HSE06 with spin-orbit coupling where it matters, averaged at 300 K, over all directions run on tetragonal InTe2Tl [#140] finished: average effective mass of holes with the HSE06 hybrid functional = 0.40 mₑ
HSE06 with spin-orbit coupling where it matters, averaged at 300 K, over all directions run on stannite Ag2S4SnZn finished: average effective mass of holes with the HSE06 hybrid functional = 0.85 mₑ
HSE06 with spin-orbit coupling where it matters, averaged at 300 K, over all directions run on orthorhombic Al4As4CdS [#31], carriers: holes finished: average effective mass of holes with the HSE06 hybrid functional = 0.52 mₑ
HSE06 with spin-orbit coupling where it matters, averaged at 300 K, over all directions run on orthorhombic B4MoTb [#55] (remark: without spin-orbit coupling) finished: average effective mass of holes with the HSE06 hybrid functional = 0.48 mₑ
HSE06 with spin-orbit coupling where it matters, averaged at 300 K, over all directions run on monoclinic Ag2S3SnTeZn [#8] finished: average effective mass of holes with the HSE06 hybrid functional = 0.75 mₑ
HSE06 with spin-orbit coupling where it matters, averaged at 300 K, over all directions run on orthorhombic Ca2CdP2 [#36] finished: average effective mass of holes with the HSE06 hybrid functional = 0.50 mₑ
HSE06 with spin-orbit coupling where it matters, averaged at 300 K, over all directions run on monoclinic Cu2In2S3Se [#5] finished: average effective mass of holes with the HSE06 hybrid functional = 0.95 mₑ
HSE06 with spin-orbit coupling where it matters, averaged at 300 K, over all directions run on SrMg2Sb2 [P-3m1] finished: average effective mass of holes with the HSE06 hybrid functional = 0.43 mₑ
HSE06 with spin-orbit coupling where it matters, averaged at 300 K, over all directions run on tetragonal BaCuFSe [#129] finished: average effective mass of holes with the HSE06 hybrid functional = 0.92 mₑ
HSE06 with spin-orbit coupling where it matters, averaged at 300 K, over all directions run on CdBeS2 [Pna21], carriers: holes finished: average effective mass of holes with the HSE06 hybrid functional = 1.02 mₑ
HSE06 with spin-orbit coupling where it matters, averaged at 300 K, over all directions run on cubic PtSnTe [#198] finished: average effective mass of holes with the HSE06 hybrid functional = 0.23 mₑ
HSE06 with spin-orbit coupling where it matters, averaged at 300 K, over all directions run on orthorhombic Ag3AsS4 [#31] finished: average effective mass of holes with the HSE06 hybrid functional = 1.60 mₑ
HSE06 with spin-orbit coupling where it matters, averaged at 300 K, over all directions run on Mg2GaSbN4 [Pmn21] finished: average effective mass of holes with the HSE06 hybrid functional = 1.62 mₑ
HSE06 with spin-orbit coupling where it matters, averaged at 300 K, over all directions run on cubic STe7Zn8 [#216] finished: average effective mass of holes with the HSE06 hybrid functional = 0.47 mₑ
HSE06 with spin-orbit coupling where it matters, averaged at 300 K, over all directions run on monoclinic Ag2Ga2STe3 [#5] finished: average effective mass of holes with the HSE06 hybrid functional = 0.44 mₑ
HSE06 with spin-orbit coupling where it matters, averaged at 300 K, over all directions run on In8Al23BiP32 [P-42m], carriers: holes finished: average effective mass of holes with the HSE06 hybrid functional = 1.32 mₑ
HSE06 with spin-orbit coupling where it matters, averaged at 300 K, over all directions run on Cu2CdGeTe2S2 [Fmm2], carriers: holes finished: average effective mass of holes with the HSE06 hybrid functional = 0.45 mₑ
HSE06 with spin-orbit coupling where it matters, averaged at 300 K, over all directions run on tetragonal Ga2GeTe [#122] finished: average effective mass of holes with the HSE06 hybrid functional = 0.32 mₑ
HSE06 with spin-orbit coupling where it matters, averaged at 300 K, over all directions run on SrSn3Se4 [Pm] finished: average effective mass of holes with the HSE06 hybrid functional = 0.28 mₑ
HSE06 with spin-orbit coupling where it matters, averaged at 300 K, over all directions run on Cd3PCl3 [P-3m1] finished: average effective mass of holes with the HSE06 hybrid functional = 24.28 mₑ
HSE06 with spin-orbit coupling where it matters, averaged at 300 K, over all directions run on tetragonal Ga2PSb [#122] finished: average effective mass of holes with the HSE06 hybrid functional = 0.38 mₑ
HSE06 with spin-orbit coupling where it matters, averaged at 300 K, over all directions run on orthorhombic AlAsSeZn [#31] finished: average effective mass of holes with the HSE06 hybrid functional = 0.48 mₑ
HSE06 with spin-orbit coupling where it matters, averaged at 300 K, over all directions run on GeAs2 [Pbam], carriers: holes finished: average effective mass of holes with the HSE06 hybrid functional = 0.58 mₑ
HSE06 with spin-orbit coupling where it matters, averaged at 300 K, over all directions run on SrBe3O4 [P-62c] finished: average effective mass of holes with the HSE06 hybrid functional = 1.90 mₑ